Simulation summary

Calculations on the beta-SrHN (0 1 0) surface (9.7 Å film) with PET-MAD-S 1.6 (machine-learned potential) yield a surface energy σ of 0.88 J/m^2. Calculations on the Fe$_{2}$CoNi$_{3}$ (0 1 0) surface (Cmmm, orthorhombic) (5.2 Å film) with r2SCAN+rVV10 yield a surface energy σ of 2.86 J/m^2. Calculations on the (100) surface of AuCu2Zn (I-4m2) (7.5 Å film) with PBEsol yield a surface energy σ of 1.50 J/m^2. With SCAN+rVV10, we obtain for the Ga$_{5}$PAs$_{3}$Sb (0 1 0) surface (Imm2, orthorhombic) (4.0 Å film) (remark: doubtful: it includes the strain energy of another functional's geometry) a surface energy σ of 0.65 J/m^2. Calculations on the Hf$_{3}$Zr$_{3}$GaSb$_{2}$ (10-10) surface (P-62m, hexagonal) (19.5 Å film) with r2SCAN yield a surface energy σ of 1.76 J/m^2. With PBEsol, we obtain for the TaCoCuAl (1 1 0) surface (P4mm, tetragonal) (8.0 Å film) a surface energy σ of 2.13 J/m^2. Calculations on the Co$_{2}$NiAl$_{5}$ (1 0 0) surface (I4mm, tetragonal) (5.9 Å film) with r2SCAN yield a surface energy σ of 1.59 J/m^2. With PET-OMat-S (machine-learned potential), we obtain for the In$_{5}$PAs$_{3}$Sb (1 0 0) surface (Imm2, orthorhombic) (8.7 Å film) a surface energy σ of 0.43 J/m^2. With WC, we obtain for the MoNi$_{2}$ (0 0 1) surface (Cmcm, orthorhombic) (4.2 Å film) (remark: doubtful: it includes the strain energy of another functional's geometry) a surface energy σ of 2.46 J/m^2. Calculations on the Ta$_{4}$Cr (1 0 0) surface (I4/m, tetragonal) (3.6 Å film) with rev-vdW-DF2+SOC (remark: doubtful: it includes the strain energy of another functional's geometry) yield a surface energy σ of 2.92 J/m^2. With r2SCAN+rVV10, we obtain for the KBa$_{2}$BiO$_{5}$ (0 1 0) surface (Immm, orthorhombic) (12.9 Å film) a surface energy σ of 0.86 J/m^2. With HSE06, we obtain for the Hf$_{2}$MoPtSi$_{2}$ (0 1 0) surface (Pmc2$_{1}$, orthorhombic) (15.4 Å film) (remark: doubtful: it includes the strain energy of another functional's geometry) a surface energy σ of 2.48 J/m^2. With PBEsol+D3(BJ)-ATM, we obtain for the (0001) surface of Cu3Si (P63/mmc) (10.2 Å film) a surface energy σ of 2.01 J/m^2. With r2SCAN, we obtain for the (101) surface of Ta2Al (I4/mcm) (17.8 Å film) a surface energy σ of 2.55 J/m^2. With HSE06, we obtain for the Ti$_{4}$AuC$_{2}$Sb (11-20) surface (P-6m2, hexagonal) (6.2 Å film) (remark: doubtful: it includes the strain energy of another functional's geometry) a surface energy σ of 1.92 J/m^2. Calculations on the CdHg$_{2}$Te$_{3}$ (1 1 0) surface (F222, orthorhombic) (4.5 Å film) with r2SCAN yield a surface energy σ of 0.16 J/m^2.